Calculated properties

r²SCAN run on Fe4 Sc1 Ti1 in F-43m, no. 216 finished: G = 82 GPa, Young's modulus of elasticity = 204 GPa
r2SCAN+rVV10 run on C4 Te1 Y4 (0 0 1) surface in P-1, no. 2 finished: surface energy per unit area = 0.8 J/m2
r2SCAN+rVV10 run on Al3 C1 in R-3m, no. 166 finished: enthalpy of formation = 0.0 eV per atom
r²SCAN run on In1 Se6 Tb3 in Pnnm, no. 58 (remark: 4f moments left out) finished: net magnetic moment μ = 0.0 μB/atom
r²SCAN run on Dy2SiO5 in C2/c (remark: 4f levels left out) finished: calculated band gap = 4.8 eV
r²SCAN run on Mn2 Nd2 O7 in Fd-3m, no. 227 finished: G = 106 GPa, Young's modulus of elasticity = 269 GPa
r2SCAN+rVV10 run on Al4 As2 La7 Rb1 Si4 Te2 in R-3m, no. 166 finished: enthalpy of formation = -1.1 eV per atom
r²SCAN run on In1 O2 Tl1 in R-3m, no. 166 finished: G = 41 GPa, Young's modulus of elasticity = 109 GPa
the single-layer tool (HSE06, on r2SCAN+rVV10's structure) run on Bi5 Cu5 O10 Pb4 Se5 Sr1 in P4/n, no. 85 finished: HSE06 band gap of the free-standing monolayer = 1.11 eV
r2SCAN+rVV10 run on As1 Na1 Zn1 in P4/nmm, no. 129 finished: theoretical density = 4.55 g/cm^3, decomposition energy (negative if stable) = -105 meV atom⁻¹, cohesive energy of the solid = 2.49 eV per atom
r2SCAN+D4 run on S7 Te1 W4 in R3m, no. 160 finished: net magnetic moment μ = 0.0 μB/atom
the study of doping limits (r2SCAN+rVV10, against HSE06's band edges) run on Ge2 Si3 in P41212, no. 92 finished: p-type pinning level E_pin − E_VBM = -0.49 eV, n-type doping limit (E_CBM − EF) = -0.74 eV, max(n-type doping limit below CBM, p-type doping limit above VBM) = -0.49 eV
PET-MAD run on Sc5Hf6N12 in P-3m1, (0001) surface finished: adsorption energy of intact H2O from a machine-learned potential, with geometries optimized by the same potential = -0.45 eV
r²SCAN run on Ru1 Y3 in Pnma, no. 62 finished: bulk elastic modulus = 62 GPa
r²SCAN run on Ba1 Cu1 Si1 (10-12) surface in P63/mmc, no. 194 finished: surface energy per unit area = 0.7 J/m2
r²SCAN run on Al2 Pb1 S3 (0001) surface in P-31m, no. 162 finished: surface energy per unit area = 0.2 J/m2
HSE run on O3 Pb1 Ti1 in R-3, no. 148 finished: calculated minimum vertical gap between the valence and conduction bands = 3.78 eV, calculated band gap including spin-orbit coupling = 3.06 eV
r²SCAN run on Ge1 Pt8 in P-31m, no. 162 finished: bulk elastic modulus = 253 GPa
HSEsol run on BiSn13PTe13 in R3 finished: net magnetic moment μ = 0.0 μB/atom
r²SCAN run on Ge2 Mo4 Si2 Y1 Zr2 in Immm, no. 71 finished: net magnetic moment μ = 0.0 μB/atom
r²SCAN run on Cu2HgSiSeS3 in Cm, (001) surface finished: surface energy per unit area = 0.3 J/m2
r²SCAN run on Ac2 S3 in Pnma, no. 62 finished: theoretical density = 6.51 g/cm^3, decomposition energy (negative if stable) = 8 meV atom⁻¹, cohesive energy of the solid = 5.71 eV per atom [experimental value: Ac2 S3 (cubic, I-43d): density 6.75 g/cm³ (298 K)]
r²SCAN run on LaTa3O9 in P63/m finished: net magnetic moment μ = 0.0 μB/atom
r²SCAN run on Ca1 O2 Sr1 in I41/amd, no. 141 finished: enthalpy of formation = -3.1 eV per atom
r²SCAN run on Be2 Ga1 N4 P1 in Pnma, no. 62 finished: G = 162 GPa, Young's modulus of elasticity = 391 GPa
r²SCAN run on Ba4 Cu4 La2 O17 Ta2 in P4/mmm, no. 123 finished: bulk elastic modulus = 150 GPa
r²SCAN run on Re1 Si4 Ta1 in P6422, no. 181, H_i center finished: binding energy Eb of one inserted H atom = -2.18 eV, ΔV on adding one H atom = 4.9 Å3, net spin moment change of the simulation cell after inserting one hydrogen atom = 0.00 μ_B
r2SCANh run on Be8 Ga1 Te12 Zn3 in P1, no. 1 finished: calculated band gap = 1.5 eV
r2SCAN+U run on O6 Si2 W1 in C2/c, no. 15 finished: enthalpy of formation = -2.7 eV per atom
r²SCAN run on CsSc4Ir12Be2Ge2 in I4/mmm finished: theoretical density = 13.00 g/cm^3, decomposition energy (negative if stable) = 177 meV atom⁻¹, cohesive energy of the solid = 6.14 eV per atom, total density of states (TDOS) at EF = 0.42 per eV per atom
r²SCAN run on Li1 N4 P1 Si1 Zn1 in I-4, no. 82 finished: average volume per atom = 10 Å³/atom
r²SCAN run on As1 B5 N4 Zr8 in R-3m, no. 166 (remark: the magnetic order is undecided) finished: net magnetic moment μ = 0.0 μB/atom